Simulation summary

YInO3 [Ibca, #73]
functional: the study of doping limits (r2SCAN, against HSE06's band edges)
p-type pinning level E_pin − E_VBM: 0.80 eV
EC − EF at the n-type doping limit: -0.57 eV

cubic CdSe [F-43m, #216]
functional: the study of doping limits (r2SCAN+rVV10, against HSE06's band edges)
p-type pinning level E_pin − E_VBM: -0.19 eV
EC − EF at the n-type doping limit: -0.88 eV
lower of the n-type and p-type doping limits: -0.88 eV